DFT results

We ran r²SCAN+rVV10, averaged at 300 K on Pb(IO3)2 (space group P-3) and found that its average effective mass of holes is 0.84 m₀.

When hexagonal Am2O3 is calculated with r2SCAN, the computed VBM–CBM gap is 0.05 eV.

We ran r²SCAN+rVV10 on the (001) surface of CaPd2Ge2 (space group I4/mmm) and found that its surface energy σ is 1.26 J/m².

We ran r2SCAN on SmScPd (space group P-62m) and found that its volumetric mass density is 7.06 g/cm³, its energy above the lowest-energy combination of other phases is 35 meV per atom and its DOS(EF) is 0.99 per eV per atom.

We ran RPBE on the (103) surface plane of OsRh5P3 (space group I-4m2) and found that its DFT (RPBE) adsorption energy for N* is -0.64 eV, its DFT (RPBE) adsorption energy for O* is -0.41 eV and its RPBE adsorption energy of N relative to that of O is -0.23 eV.

We ran r2SCAN on Tl3ErTeO6 (space group R-3c) and found that its formation energy is -1.53 eV/atom.

When Ge(111) with coverages θ_F = 2/3 and θ_P = 1/3 at strain ε = −2% is calculated with our DFT code (LDA) (remark: counted from the hydrogen-terminated face), the change in surface stress is 1.42 N/m.

When the (111) surface plane of half-Heusler MgPtSn is calculated with RPBE, the DFT (RPBE) adsorption energy for H* is -0.24 eV, the E_ads of OH (RPBE) is -0.41 eV and the ΔE(*H) − ΔE(*OH) (GGA-RPBE) is 0.18 eV.

When ScTiCu4 (space group P4/nmm) is calculated with a learned potential, on a structure that the potential relaxed and DFT didn't, the mean atomic volume of the structure optimised with a machine-learned potential and not with DFT is 14.24 Å³/atom, the MLFF formation energy E_form of the MLFF-optimised structure without DFT re-optimisation is -0.106 eV/atom and the ΔE_MLIP vs. competing phases (MLIP-relaxed, not DFT-relaxed) is 70 meV per atom.

We ran r2SCAN on LaTh2GaAs2 (space group Imm2) and found that its magnetization M is 0.00 μB/atom.

We ran r2SCAN on Cr2Fe3GaGe (space group Cmmm) and found that its maximum local moment m_max is 2.82 Bohr magnetons, its Js is 0.35 T, its unsigned degree of spin polarisation at EF is 25 % and its lowest energy among non-FM spin configurations, referenced to FM is -81.6 meV per magnetic atom.

When hBN with C on B(0,0) B(1,1) N(0,0) and Be on B(1,0) at (+3, +3)% strain is calculated with r²SCAN Berry phase and orbital centroids, the permanent dipole difference of the optical transition is 2.33 D.

When demicheleite-(Cl) (BiSCl) (space group Pnma) is calculated with a fit to the RPA's screening (on r²SCAN's bands), the inverse screening length is 1.21 Å⁻¹.

When Na3POS3 (space group Cmc2_1) is calculated with r2SCAN, the formation energy is -1.37 eV/atom.

We ran r2SCAN on TaSiAs (space group P4/nmm) and found that its formation energy is -0.55 eV/atom.

When the (112) surface plane of Pt6P (space group P4/mmm) is calculated with r2SCAN, the surface energy σ is 1.40 J/m².

When Na9Li19Si7O28 (space group P1) is calculated with r2SCAN, the cell volume per atom is 10.4 Å³/atom.

When the (010) surface plane of RbOH (space group Cmc2_1) is calculated with r²SCAN+rVV10, the valence band maximum below the vacuum level is 3.92 eV.

When Na4MoO5 (space group P-1) is calculated with HSE06, the computed direct band gap is 4.24 eV.

We ran vdW-DF-cx on the (0001) surface plane of Rb2Sn2O3 (space group R-3m) and found that its surface energy σ is 0.33 J/m².

When SnSe:Na (N_Na = 10^18.25 cm⁻³, T_growth = 320 °C, anion share = 1) is calculated with our DFT code (r²SCAN), the log₁₀(p/cm⁻³) is 19.45, the acceptor transition level relative to the VBM is 0.00104 eV and the dopant supersaturation is -0.295 eV.

When CuGa5Te8 (space group P-42m) is calculated with r²SCAN+rVV10, the formation energy is -0.36 eV/atom.

We ran r2SCAN on PdBi (space group P6_3/mmc) and found that its volumetric mass density is 11.57 g/cm³, its energy above the lowest-energy combination of other phases is -47 meV per atom, its cohesive energy is 3.49 eV/atom and its DOS(EF) is 0.42 per eV per atom. Measurements on PdBi (P63/mmc) find a density of 11.88 g/cm³ (sobolevskite, X-ray density).

When the (10-10) surface plane of hexagonal close-packed Os is calculated with r2SCAN, the surface energy σ is 3.70 J/m².

When the (114) surface plane of Pd2Pt2SeS3 (space group P-4m2) is calculated with r²SCAN+rVV10, the surface energy σ is 1.11 J/m².

We ran our DFT code (PBEsol) on HfO2: monoclinic HfO2 with 1 Ti added, and 1 Hf and 1 O removed, structure ce7bfa and found that its energy relative to the initial configuration is -0.30 eV.

We ran r2SCAN on Mg2SiS4 (space group Fd-3m) and found that its cell volume per atom is 18.8 Å³/atom.

We ran PBE on the (001) surface plane of Tl2Hg7Te10 (space group P-4m2) and found that its surface energy σ is 0.15 J/m².

When Si, doped with 10^20.02 cm⁻³ B, grown at 650 °C is calculated with VASP (PBEsol with hybrid band edges), the log₁₀(p/cm⁻³) is 20.02, the acceptor transition level relative to the VBM is 0.0274 eV, the common logarithm of the solubility per cubic centimeter is 18.58 and the dopant supersaturation is 0.544 eV.

When RaPd2 (space group Fd-3m) is calculated with PBE, the volumetric mass density is 10.52 g/cm³, the cohesive energy is 3.39 eV/atom and the DOS(EF) is 0.27 per eV per atom.

We ran embedded-cluster CASCI(3,5) on r²SCAN orbitals on Cr³⁺ in Cs2KInF6 at P = 8 GPa and found that its ²E level is 1.969 eV, its E_abs(⁴A_2 → ⁴T_2) is 1.809 eV, its Stokes shift of the quartet T2 excited state is 0.335 eV and its luminescence energy is 1.475 eV.

We ran r²SCAN+rVV10 on PbZnCl6 (space group C2) and found that its formation energy is -1.09 eV/atom.